Simulation summary

trigonal In3Al3P4As2 (P3m1), silicon incorporated on the phosphorus sublattice (site 4 of 4), site fraction 1/12
functional: PBEsol
substitution energy: 1.87 eV

LaAu4AgGa2 (R-3m), Pd substituting for Ag, 1 in 4
functional: r2SCAN+SOC
density of states within about 0.4 eV of the Fermi level: 0.365 states/eV per atom

cubic LiZrRhPb (F-43m), neutral lead vacancy, pure-element reservoirs, 32-atom supercell
functional: HSE06
remark: doubtful: it includes the strain energy of another functional's geometry
defect formation energy: 4.60 eV

MgPt9Al2 (P4/mmm), neutral Al vacancy, 48-atom cell, from the pure elements
functional: r²SCAN
remark: doubtful
defect formation energy: 3.48 eV

orthorhombic Nb2WTiSi4 (Pmm2), molybdenum incorporated on the tungsten sublattice, site fraction 1/4
functional: optPBE-vdW
density of states within about 0.4 eV of the Fermi level: 0.550 states/eV per atom

NaLuPo2 (R-3m), (11-20) surface, 6.6 Å film
functional: HSE06
mean distance to the nearest neighbour: 3.068 Å
distance between the film's outermost nuclei: 4.814 Å
shortest distance between two atoms: 2.958 Å

orthorhombic BTO (C222_1), sodium incorporated on the barium sublattice (site 2 of 2), site fraction 1/6
functional: r²SCAN
net spin moment of the cell: 1 μB
largest spin moment on one atom: 0.482 μB

tetragonal Li2BaGeO4 (I-42m)
functional: HISS+SOC
calculated smallest direct gap: 6.551 eV
hole mass (harmonic mean over directions): 1.371 m_e

hexagonal Hf5Ge3 (P6_3/mcm), tungsten incorporated on the hafnium sublattice (8-fold site), site fraction 1/20
functional: HISS
density of states within about 0.4 eV of the Fermi level: 0.369 states/eV per atom

CdCoOS, slab cut parallel to the (100) plane, around 11 Å in thickness, indices relative to the ordered structure's axes, outermost Cd exchanged for Ca
functional: HSE06
remark: doubtful
electron affinity: 3.68 eV

cubic Rh7Ga (Fm-3m), neutral interstitial boron atom, 32-atom host supercell
functional: TM
remark: doubtful: the average over energy may be far from the value at the Fermi level itself, and can even change the other way
density of states within about 0.4 eV of the Fermi level: 1.003 states/eV per atom

CaLa2ThN4 (I4/mmm), (100) surface, 12.8 Å film
functional: HSE06
electron affinity: 1.57 eV

monoclinic KAgF5(100) (C2/m), d_slab = 12.7 Å
functional: r²SCAN
density of states within about 0.2 eV of the Fermi level: 0.068 states/eV per atom

orthorhombic Pb3SnS4 (Amm2), neutral tin-on-sulfur antisite defect (next to 3 Pb and 2 Sn), 24-atom host supercell
functional: r2SCAN+rVV10
mean outward shift of the defect site's first shell of neighbours: 0.070 Å
largest shift of a host atom: 0.231 Å

rhombohedral Cd6HgTe7 (R3m), neutral cadmium-on-tellurium antisite defect (site 2 of 7), 42-atom host supercell
functional: r²SCAN
largest spin moment on one atom: 0.000 μB

monoclinic Y2C3N6 (C2/m), arsenic incorporated on the carbon sublattice (site 2 of 2), site fraction 1/9
functional: r²SCAN
remark: doubtful
calculated widest gap near the Fermi level: 1.157 eV

hexagonal Ca6Pd2Ge(10-10) (P-62m), d_slab = 20.1 Å
functional: PBEsol
work function: 2.76 eV

tetragonal TiAl2 (I4_1/amd), palladium incorporated on the aluminum sublattice (next to 8 Al and 4 Ti), with 12.5% palladium
functional: HSE06
density of states within about 0.4 eV of the Fermi level: 0.368 states/eV per atom

orthorhombic cobalt phosphoselenide(001) (Pbca), d_slab = 5.5 Å
functional: PBEsol
surface energy: 0.68 J/m²

monoclinic WMo2STe3Se2 (Cm)
functional: HSE12
remark: doubtful: it includes the strain energy of another functional's geometry
energy of mixing from WMo2SSe5 and WMo2STe5 in the Cm structure: 4.014 meV/atom

Sc2HfB6 (P6/mmm), neutral B vacancy, 27-atom cell, from the pure elements
functional: PBEsol
defect formation energy: 3.81 eV

orthorhombic In4AlP4Sb(010) (Imm2), d_slab = 8.4 Å
functional: N12
remark: doubtful: it includes the strain energy of another functional's geometry
surface energy: 0.53 J/m²

Hg2ZnSTe2 (P3m1), (11-20) surface, 8.7 Å film
functional: r²SCAN
surface energy: 0.16 J/m²

monoclinic Nb2WS4Se2 (Cm)
functional: HSE06+D3(BJ)
calculated band gap: 0.00 eV

tetragonal HfRh6Sb (P4/mmm), silver incorporated on the rhodium sublattice (site 2 of 2), site fraction 1/24
functional: BEEF-vdW
remark: doubtful: it includes the strain energy of another functional's geometry
substitution energy: 1.08 eV

monoclinic Pt4S3Se5 (Cm), two-dimensional crystal, 1-layer-thick film
functional: HISS
remark: doubtful
electron affinity: 3.93 eV

orthorhombic TiRh2(001) (Pnma), d_slab = 15.6 Å
functional: PBEsol
density of states within about 0.2 eV of the Fermi level: 0.680 states/eV per atom

orthorhombic Pd5Zn2Si(100) (Pbam), d_slab = 8.1 Å
functional: HSE12s
calculated band gap: 0.00 eV

rhombohedral thallium arsenic selenide (R3m), neutral selenium-on-arsenic antisite defect, 28-atom host supercell
functional: r²SCAN
mean outward shift of the defect site's first shell of neighbours: 0.131 Å
largest shift of a host atom: 0.149 Å

orthorhombic RaAg2SnSe4 (I222)
functional: r²SCAN
energy of formation: -0.86 eV per atom

hexagonal La2Cu3Si (P6_3/mmc)
functional: r2SCAN+SOC
density of states within about 0.4 eV of the Fermi level: 0.400 states/eV per atom

tetragonal RbMgBi (P4/nmm), neutral bismuth vacancy, pure-element reservoirs, 24-atom supercell
functional: HSE06
remark: doubtful: it includes the strain energy of another functional's geometry
defect formation energy: 3.20 eV